First-principles data

| compound | symmetry | system | functional | remark | result |
|---|---|---|---|---|---|
| Ti4O5 | I4/m | Sn substitutional on Ti (Sn(Ti)), substituted fraction x = 1/16 | r²SCAN | - | lattice constant a 6.768 Å; lattice constant c 4.109 Å; mean distance from the doped site to its 6 nearest neighbours 2.437 Å; change in volume per atom 4.395 % |
| NiSc7I12 | R-3 | neutral I self-interstitial (I(i)), 40 atoms/cell | HSE | - | net spin moment of the cell 1 μB; largest spin moment on one atom 0.644 μB |
| AuPt2Fe | R-3m | - | GGA-PBEsol | - | net magnetic moment 0.88 μB/atom |
| Sb2SeTe2 | C2/m | sheet, 2 monolayers | r2SCAN+D3(BJ) | - | hole mass (harmonic mean over directions) 1.739 m_e |
| AlB2PAs2 | Imm2 | (100)-oriented surface, t_film = 5.3 Å | HSE | - | ionization energy 5.74 eV |
| Ba2Sr2Zn3F14 | P3 | - | B3PW91 | doubtful: it includes the strain energy of another functional's geometry | energy of mixing from Sr4Zn3F14 and Ba4Zn3F14 in the P-62m structure 3.322 meV/atom |
| InZnLa2 | P4/mmm | (110)-oriented surface, t_film = 13.3 Å | GGA-PBEsol | - | work function 3.16 eV |
| Fe5Si3 | P6_3/mcm | Au substitutional on Si (Au(Si)), substituted fraction x = 1/12 | r²SCAN | - | lattice constant a 6.797 Å; lattice constant c 4.667 Å; mean distance from the doped site to its 11 nearest neighbours 2.613 Å; change in volume per atom 3.462 % |